First-principles data

According to HSE06 ΔSCF on r²SCAN geometries, the C interstitial in β-trisilicon tetranitride (charge +2, atom: Si with 4 N at 1.70 to 1.96 Å and 1 C at 2.04 Å, 2.0 Å from the defect) (remark: such values missed their lab check; the frozen core may make Si's shifts 10 to 20% too large) has a core-level Si 2p binding-energy shift (relative to the perfect crystal) of 1.50 eV.

At the PBEsol ΔSCF on r²SCAN geometries level, S on the Si site in zinc blende Si0.5Ge0.5 (an ordered alloy, charge +2, atom: Si with 4 Ge at 2.39 to 2.42 Å, 4.0 Å from the defect) (remark: such values missed their lab check; one k-point can split like atoms by about 0.3 eV; the frozen core may make Si's shifts 10 to 20% too large) shows a core-level Si 2p binding-energy shift (relative to the perfect crystal) of 0.51 eV.